Computed values

Formula, Space group, Method, Result
C7H7NO6Zn, "C2/c, #15", r2SCAN+rVV10, C46 -1.7 GPa
Mg6Ag5In, "Immm, #71", r²SCAN, C11 123 GPa; C12 60.8 GPa; C13 15.9 GPa; C22 75.3 GPa; C23 61.4 GPa; C33 121 GPa
Hf2Pd3Cu, "P4mm, #99", r²SCAN, C11 219 GPa; C12 154 GPa; C13 121 GPa; C33 287 GPa; C44 66.4 GPa; C66 107 GPa
Nd3NiGa10, "Pmmm, #47", r²SCAN, C11 177 GPa; C12 37.8 GPa; C13 52.9 GPa; C22 138 GPa; C23 49.7 GPa; C33 184 GPa
MgGaN, "P4/nmm, #129", r²SCAN, C11 216 GPa; C12 41.5 GPa; C13 61.1 GPa; C33 293 GPa; C44 96.2 GPa; C66 37.0 GPa
trimanganese silicide, "I4/mmm, #139", r²SCAN, C11 248 GPa; C12 118 GPa; C13 100 GPa; C33 224 GPa; C44 120 GPa; C66 163 GPa
Mg2CoN2, "C2/m, #12", r²SCAN, C11 163 GPa; C12 77.4 GPa; C13 33.5 GPa; C22 263 GPa; C23 88.2 GPa; C33 214 GPa
Mg2ZnSi2, P-1, r²SCAN, C45 -7.2 GPa; C46 4.5 GPa; C56 -11.9 GPa